Calculations on interstitial H near the interface of SiO2 on relaxed Si0.25Ge0.75(001) (8.7 Å into the Si0.25Ge0.75 from interface 1, bonded to 1 Ge + 1 Si at charge +1, bonded to 1 Si at charge -1) with r²SCAN (remark: one site in one model; shallow levels aren't counted; its depth differs with its charge) yield a charge state with minimum formation energy at the Si0.25Ge0.75 VBM of 1 e and a thermodynamically stable charge state at EF = E_CBM in Si0.25Ge0.75 of -1 e. With r2SCAN+rVV10, we obtain for the reaction O-H* + SiH3(NiPr2) → O-SiH3* + HNiPr2 (first ligand exchange) on 4H-SiC(0001), with one OH on each top Si atom (0.98 nm² cell) (remark: on the hexagonally stacked one of this polytype's two terraces) a d(H–N) at the TS (bond formed) of 1.21 angstrom, a d(Si–O) at the TS (bond formed) of 2.99 angstrom, a d(O–H) at the TS (bond cleaved) of 1.35 angstrom, a d(Si–N) at the TS (bond cleaved) of 1.82 angstrom and a lower-bound estimate of the transition structure's imaginary frequency of 568 cm^-1. With r2SCAN ΔSCF on r2SCAN+rVV10 geometries, we obtain for a surface O atom (bonded to 3 Hf; 3.3 Å below the adsorbate-free surface's top heavy atom; one of 3 alike) beside intact adsorbed ZrCp(NMe2)3 on fluorinated (-111) surface of monoclinic HfO2 with 18.3 F atoms per nm² (θ = 0.76 nm⁻²) (remark: its lab check passed, but had no case like this; the surface is metastable, as it has a lower form; partly dissociated, with a bond stretched by over 18%; a bond of the surface opens) an EB(O 1s) (adsorbate-free surface E_vac = 0, calibrated to one experimental line) of 537.51 eV, a XPS chemical shift of O 1s from the substrate component of -0.32 eV, an initial-state contribution to the O 1s core-level shift relative to the substrate peak of -0.34 eV and a final-state contribution to the O 1s core-level shift relative to the substrate peak of 0.02 eV. Calculations on an ordered monolayer of the carboxylic acid C19H38O2 (R-COOH → RCOO* + ½ H2, R = octadecyl) on unmodified ruthenium (0001) (5.29 molecules per square nanometre, with 1 in the computational cell) with rev-vdW-DF2 (remark: this kind of calculation missed its lab check; such tilts were far too large) yield a tail tilt angle θ from the surface normal of 11 °. With r²SCAN, we obtain for an O atom (bonded to 3 Ga; 3.98 Å from the defect) at an O vacancy holding two H (charge 0; as two H on metals; the missing O was bonded to 3 Ga; nearest metals Ga at 1.9 Å, Ga at 2.3 Å, Ga at 2.7 Å, Ga at 3.0 Å and Ga at 3.3 Å) in amorphous In-Ga oxide (In:Ga = 1:2) (remark: not checked against measurements; a learned potential made the glass; includes a lasting rearrangement of the glass; with the core hole its sign may differ) an initial-state O 1s core-level binding energy shift relative to the O average in the defect-free film of 0.30 eV and an initial-state chemical shift of the O 1s XPS binding energy from the same atom's defect-free value of 0.45 eV. With HISS, we obtain for a mercury-for-tin substitution in rutile SnO2 (#136) (spin state with total moment 1 μB for defect charge +1 and 2 μB for defect charge 0) (remark: this method missed its lab check) a trap level Et − Ev (+1/0) of 0.95 eV and a trap depth Ec − Et (+1/0) of 3.10 eV. With harmonic transition-state theory on RPBE//rev-vdW-DF2, we obtain for the reaction H2O* → OH* + H* on Rh(211) precovered with 1.7 (EtCp) per nm² (1.78 nm² cell) (remark: any barrier to entering the layer is left out) a log10 of the reactive sticking probability at 300 °C, assuming no blocking by the layer of -8.1. With PBEsol, we obtain for the band of the bend of OH bonded to Si (mixed with the Si-O stretch of OH bonded to Si; motion of the slab's own bonds; 2 modes per cell) at the reacting site before the step O-H* + SiMe2(NMe2)2 → O-SiMe2(NMe2)* + HNMe2 on α-cristobalite SiO2(101) with a single-silanol density of 4.9 nm⁻² (A_cell = 1.6 nm²) (remark: not checked against measurements) an IR intensity per cell with the field normal to the surface of 30 km/mol. Calculations on an O atom (neighbours Ga at 1.98 Å (which has 4 O), Zn at 2.11 Å (4 O), In at 2.12 Å (5 O), Ga at 2.22 Å (5 O); 2.39 Å from the defect) at an O vacancy (charge 0; the missing O was bonded to 3 In and 1 Ga; nearest metals In at 1.5 Å, Ga at 1.8 Å, In at 2.3 Å, In at 2.4 Å and Zn at 3.0 Å) in amorphous In-Ga-Zn-O (In:Ga:Zn = 3:1:2) (spectral broadening 1 eV, measured ZnO peak used as the energy calibration standard) with r2SCAN with a full core hole (remark: not checked against measurements; a learned potential made the glass; it may ionize in a larger cell) yield an O K-edge XAS peak cross-section (1st of 3 peaks) of 0.83 Mb, an O K-edge XAS peak cross-section (peak 2 of 3) of 0.79 Mb and a photoabsorption cross-section σ at the 3rd of 3 O K-edge peaks of 0.49 Mb. With r2SCAN ΔSCF on r2SCAN+rVV10 geometries, we obtain for a C atom (in C2H6AlO; bonded to 2 H, C and Al) of the adsorbed product of the step O-AlEt2* + H2O → O-AlEt(OH)* + C2H6 (earlier: AlEt3 monomer binds at O-H and loses Et as C2H6) on hydroxylated hexagonal La2O3(0001) (10.0 OH/nm²) (θ = 0.83 nm⁻²) (remark: its lab check passed, but had no case like this; one of several forms of this termination; the surface is metastable, as it has a lower form; the product may have lower forms; a little less sure, as it converged slowly) an EB(C 1s) (adsorbate-free surface E_vac = 0, calibrated to one experimental line) of 287.84 eV. With r2SCAN+rVV10, we obtain for a free-standing (100) film of 8 cation layers cut from tetragonal (P42/nmc) Hf0.5Zr0.5O2 (indexed on a 3.6 × 3.6 × 5.2 Å cell, Hf and Zr in alternate planes, with 1 NH3 taken up on each face per 37 Å² cell) (remark: not checked against measurements; it may have no barrier to the lower form; sensitive to the arrangement of H; only metastable; the k-mesh can miss a band edge) a mean ionization potential (IP) of the top and bottom surfaces of 5.70 eV, an electron affinity averaged over both surfaces of 1.65 eV and a theoretical bandgap (counting any surface states) of 4.05 eV. Calculations on wurtzite GaN with Zn on 8.33% of the cation sites and Zr on 8.33% of the cation sites ((0001) film at +2% biaxial strain, one quasi-random Ga40Zn4Zr4N48 cell) with r²SCAN (remark: not checked against measurements) yield a static k value perpendicular to the c-axis at fixed strain of 11.14 and a static dielectric constant parallel to c at constant strain, ε∥^S of 13.85. With r2SCAN+rVV10, we obtain for the ligand transfer F* + TiCl4 → Cl* + TiFCl3, which hands Cl to a top Zr atom (originally bonded to 5 F and 3 O; already with 1 Cl in place of as many F) on F-covered monoclinic ZrO2(-111), 18.0 F atoms/nm² (A = 1.33 nm² per surface cell) (remark: not checked against measurements; the ligand ends on another atom; the starting surface has a lower form; the surface is metastable, as it has a lower form) a reaction energy from the separated reactants to the separated products of 0.10 eV and a desorption energy of the volatile product of 0.41 eV. With r²SCAN, we obtain for an O atom (bonded to 2 Ga and 1 Zn; to 3 Ga without the defect; 2.73 Å from the defect) at an O vacancy (charge +2; the missing O was bonded to 3 Ga; nearest metals Ga at 2.1 Å, Ga at 2.6 Å, Ga at 2.7 Å, Ga at 2.9 Å and Ga at 3.8 Å) in a-GaZnO (Ga:Zn = 5:1) (remark: such values missed their lab check; a learned potential made the glass; includes a lasting rearrangement of the glass) an oxygen-17 quadrupolar coupling C_Q of -5.85 MHz and a quadrupolar asymmetry of 0.73. Calculations on an extra Ta atom in amorphous Al2O3 (charge 0, mean over cells) with r²SCAN (remark: a learned potential made the glass) yield a Bader charge of tantalum (Ta) at the beginning of the diffusion hop of 0.73 e, a M_tot at the migration IS of 1 μ_B, a shortest interatomic distance to Ta in the initial state of migration of 1.95 angstrom and an initial-state strain energy of the glass matrix for migration of 10.55 eV. Calculations on a lead-for-aluminum substitution in corundum (Al2O3) (charge 0, spin 1/2, about C3 symmetry, nucleus: Al with 6 O at 1.88 to 1.96 Å, 2.96 Å from the atom with the most spin) with HSE06 (remark: the isotropic part lacks core polarization) yield a ²⁷Al principal hyperfine constant Aii (smallest in magnitude) of -1.97 MHz, an intermediate-magnitude principal value of the ²⁷Al hyperfine tensor of -3.10 MHz and a principal ²⁷Al hyperfine coupling of largest magnitude of -3.10 MHz.